Computed values

Crystal & Space group & System & Method & Remark & Result \\
\hline
Al(CH$_3$)$_3$ on Al-terminated Al$_3$Ti(110) with 3.6 preadsorbed CH$_3$CH(CH$_3$)O per nm² & - & in-plane cell area 1.4 nm² & rev-vdW-DF2 & an adsorbed state may be short-lived & net Bader charge on the adsorbate -0.01 e; work function change on adsorption 0.14 eV; highest harmonic wavenumber of the adsorbate 3009 cm-1 \\
Pd2Si & P-62m & cleavage on the (10-10) plane, Fe2P-type structure, cut between atomic planes 1.49 Å apart, with Pd and Si outermost on one side and Pd on the other & RPBE on rescaled r²SCAN geometries & not checked against measurements; may depend on the slab's thickness; the slab may have begun to change phase, so it may depend on the thickness & relaxed work of separation (both faces together, in the 1×1 cell) 2.36 J/m² \\
originally adsorbate-free amorphous HfO$_2$ following an uptake of 7.5 HCl per nm² & - & surface area of 1.20 nm² per cell & HSE06//r²SCAN+rVV10 & a rebuilt layer, which a real surface needn't reach; one patch of a glass that a learned potential made & shift of the vacuum level from the unmodified surface (against the potential deep in the slab) 1.26 eV \\
rutile SnO2 & P42/mnm & Zn on Sn's site, charge -1, spin 1/2, about Cs symmetry, nucleus: O with 2 Sn at 2.13 to 2.16 Å and 1 Zn at 2.28 Å, with the most spin & HSE06 & - & principal ¹⁷O hyperfine value (smallest in size) 81.3 MHz; principal ¹⁷O hyperfine value (middle in size) 83.4 MHz; principal ¹⁷O hyperfine value (largest in size) -317 MHz; core-polarization part of the isotropic ¹⁷O hyperfine coupling 114 MHz \\
α-cristobalite SiO$_2$(101) surface with 4.9 single silanol groups per nm² & - & band of the skeletal bend at N bonded to two C and Hf (mixed with the skeletal bend at Hf bonded to three N and two O; bend of OH bonded to Hf and Si; the 3rd highest in wavenumber of 3 such; one mode per cell) at the reacting site after the step O-H* + Hf(NEt2)4 → O-Hf(NEt2)3* + HNEt2, in-plane cell area of 1.6 nm² & PBEsol & not checked against measurements; the product may have lower forms & infrared intensity (per cell, field normal to the surface) 0.0 km/mol \\
conversion of adsorbed H$_2$ and F into adsorbed HF and H on Si-terminated HfSi(210) (axes b < c < a) & - & - & harmonic transition-state theory on RPBE//rev-vdW-DF2 & - & log10 of the forward rate constant in s⁻¹ (200 °C, per site at unit coverages) -5.4; log10 of the forward rate constant in s⁻¹ (300 °C, per site at unit coverages) -2.3; log10 of the forward rate constant in s⁻¹ (400 °C, per site at unit coverages) -0.2; log10 of the backward rate constant in s⁻¹ (300 °C, per site at unit coverages) 9.7 \\
F-covered bixbyite In$_2$O$_3$(111) with 3.4 F atoms per nm² & - & ligand transfer F* + SnCl4 → Cl* + SnFCl3, which hands Cl to a top In atom (originally bonded to 3 O and 3 F), surface area of 1.78 nm² per cell & ωB97M-V//r²SCAN+rVV10 & not checked against measurements & reaction energy (from the separated reactants to the separated products) -0.07 eV; reaction energy (from the separated reactants to the adsorbed products, before desorption) -1.41 eV; desorption energy of the gaseous product 1.34 eV \\
otherwise H-covered Si(001)-2×1 with rebonded SB steps & - & reaction Br* + H* → HBr(g) (recombinative desorption) at the two atoms of the upper terrace's last dimer (Si-Br and Ge-H), 4.73 nm² cell & r²SCAN+rVV10 & - & zero-point correction to the reaction energy (to the separated products) -0.08 eV \\
amorphous InGaZnO4 with 6.9 OH per nm² & - & band of the bend of OH bonded to Ga (one mode per cell) at the reacting site after the step O-SnMe3* + H2O → O-SnMe2(OH)* + CH4 (earlier: SnMe4 binds at O-H and loses Me as CH4), 1.2 nm² cell & PBEsol & not checked against measurements; one small patch, and a learned potential made the glass; another conformer than in r2SCAN+rVV10; the product may have lower forms; rough, from few k-points & infrared intensity (per cell, summed over both in-plane directions) 130 km/mol \\
Ga-vacancy defect near the interface of a pseudomorphically strained Al$_{0.25}$Ga$_{0.75}$N epilayer on GaN(0001) & - & GaN side of interface 1, the Ga-face (0001) of GaN facing Al$_{0.25}$Ga$_{0.75}$N, 3.6 Å in, 4 N neighbours & r2SCAN & one site in one model; a broken-symmetry spin state; the same calculation in HSE06 missed its lab check & effective correlation energy U (charge 0) 0.89 eV \\
unsaturated bond on a Ge atom bonded to three other Ge atoms, close to the interface of HfO$_2$ on Ge(001) & - & 0.6 Å into the Ge from interface 1, the upper (001) face of Ge against HfO2, total charge +1, reaction: Ge-H + H on an anion → bare Ge + H2 & r2SCAN & one path at one site in one model; an end point may not be fully relaxed; the path dips below its end; not checked against measurements & reaction energy (final less initial state) 2.20 eV \\
antipolar orthorhombic (Pbca) HfO2 with Sc on 6.25% of the cation sites and W on 3.12% of the cation sites & - & stress-free, one quasi-random Hf29Sc2WO64 cell & r²SCAN+rVV10 & - & effective coordination number of O 3.4; mean bond length of O 2.123 Å \\